Computed values

Formula, Symmetry, Method, Remark, Magnetic moment [μB/atom]
MnCu2Ga, "P4/mmm, tetragonal", r2SCAN-L, not the ground state; doubtful: it relaxed to a cell whose proportions differ from the given one's by over 8%, 0.75